C on O's site with added H near the interface of amorphous Al2O3 on amorphous InGaZn4O7, 6.6 Å into the amorphous InGaZn4O7 from interface 1 | r2SCAN (remark: one site in one model; the passivant doesn't stay bonded at the defect; its depth differs with its charge; this method missed its lab check) | length of the O-H bond, charge +7: 0.977 Å | harmonic O-H bond-stretching frequency, q = +7: 3512 cm⁻¹ | anharmonic O–H stretching frequency, charge state +7: 3265 cm⁻¹ | harmonic O-D stretch wavenumber at charge state +7: 2557 cm⁻¹ | ν<sub>anh</sub>(O-D), charge +7: 2427 cm⁻¹
an O vacancy with added H and OH near the interface of SiO2 on Si0.5Ge0.5(001) strained to Si, 0.3 Å into the Si0.5Ge0.5 from interface 1 | r2SCAN (remark: one site in one model; this method missed its lab check) | length of the O-H bond, charge 0: 0.967 Å | harmonic O-H bond-stretching frequency, q = 0: 3730 cm⁻¹ | anharmonic O–H stretching frequency, charge state 0: 3546 cm⁻¹ | harmonic O-D stretch wavenumber at charge state 0: 2716 cm⁻¹ | ν<sub>anh</sub>(O-D), charge 0: 2617 cm⁻¹